Computed values

Fe$_{2}$PdCl$_{6}$ (iron palladium chloride) [C2/c] by r2SCAN+U+rVV10 -> d$_{NN}$(Fe–Cl) 2.31 Å, d$_{NN}$(Pd–Cl) 2.32 Å
RbBiIn$_{2}$Br$_{6}$ (rubidium bismuth indium bromide) [R3] by r2SCAN+rVV10 -> d$_{NN}$(Bi–Br) 2.87 Å, d$_{NN}$(In–Br) 3.15 Å, d$_{NN}$(Rb–Br) 3.27 Å
LaY$_{2}$In$_{3}$Te$_{6}$ (lanthanum yttrium indium telluride) [C2/m] by r2SCAN+rVV10 -> d$_{NN}$(Y–Te) 3.09 Å, d$_{NN}$(La–Te) 3.20 Å, d$_{NN}$(In–Te) 3.33 Å
Li3Pm2SmS6 [C2/m] by r2SCAN meta-GGA -> d$_{NN}$(Li–S) 2.76 Å, d$_{NN}$(Sm–S) 2.80 Å, d$_{NN}$(Pm–S) 2.81 Å
AgGa$_{2}$Te$_{3}$I [Cm] by r2SCAN+rVV10 -> d$_{NN}$(Ga–I) 2.59 Å, d$_{NN}$(Ga–Te) 2.60 Å, d$_{NN}$(Ag–Te) 2.70 Å
YRh$_{2}$In intermetallic [Fm-3m] by r2SCAN meta-GGA -> d$_{NN}$(Rh–In) 2.86 Å, d$_{NN}$(Y–Rh) 2.86 Å
Ca2As2O7 [P-1] by r2SCAN meta-GGA -> d$_{NN}$(As–O) 1.66 Å, d$_{NN}$(Ca–O) 2.30 Å
Na$_{2}$HgIn$_{3}$ intermetallic [Pmm2] by r2SCAN meta-GGA -> d$_{NN}$(Hg–In) 2.88 Å, closest In–In contact distance 2.92 Å, d$_{NN}$(Na–In) 3.32 Å, d$_{NN}$(Na–Hg) 3.33 Å